| crystal | symmetry | case | theory | cell volume per atom [Å^3/atom] |
|---|---|---|---|---|
| In2N5Sc2Y | No. 160 | +1.6% isotropic strain within the (0001) plane | DFT-LDA | 12 |